{"compound": "F2Fe2OS2Sr2", "space_group": "I4/mmm, no. 139", "method": "MACE-MPA-0 (machine-learned potential)", "lowest Γ-point phonon frequency excluding acoustic modes (imaginary reported as negative) [cm^-1]": 41.53}
{"compound": "CaCl6GeNa2", "space_group": "R3, no. 146", "method": "DD-PBE0", "calculated direct gap E_g,dir [eV]": 6.290}